DFT results

DFT-HSE06 predicts that Pb5Sr3O8 in Cm, no. 8 (remark: doubtful: it includes the strain energy of another functional's geometry) has an enthalpy of mixing ΔH_mix from the Pbcm end members PbO and SrO of 50.00 meV/atom.
SevenNet-0 (machine-learned potential) predicts that CoCaNaH6 in F-43m, no. 216 has a longitudinal wave velocity of the polycrystalline aggregate of 4.584 km s⁻¹, a S-wave velocity of the polycrystalline material of 1.908 km s⁻¹ and a θ_D from elastic constants of 291.1 K.
DFT-HSE06 predicts that a neutral vacant Ga site (Vac_{Ga}) in Al2GaInN4 in Amm2, no. 38 (32-atom host supercell) has a net spin magnetic moment per cell of 3 μB and a largest local magnetic moment (spin contribution) of 0.539 μB.
DFT (LDA) predicts that Sn incorporated on the Ga sublattice (Sn_{Ga}) in Ga2Ag2Se3Te in C2, no. 5 (1 in every 8 substituted) has a computed highest occupied to lowest unoccupied eigenvalue gap of 0.000 eV.
DFT-HSE06 predicts that a neutral vacant Ag site (Va_{Ag}) in VAg3S3Se in R3m, no. 160 (32-site supercell, all Δμ = 0 relative to the elemental phases) (remark: doubtful: it includes the strain energy of another functional's geometry) has a formation enthalpy of 0.85 eV.
DFT-HSE06 gives B substituting for C (site 1 of 3) in Hf5TiC3N3 in P3m1 (1 in 9) a mean density of states in a window of roughly ±0.4 eV centred on E_F of 0.188 states/eV per atom.
MACE-MPA-0 (machine-learned potential) predicts that Ga2Co4CaSrB2 in C2, no. 5 has a θ_D from elastic constants of 351.3 K.
r²SCAN+rVV10 predicts that Li incorporated on the Au sublattice (Li_{Au}) in Au2Mg2Ba in I4/mmm, no. 139 (1 in every 10 substituted) has a substitution energy of 1.57 eV.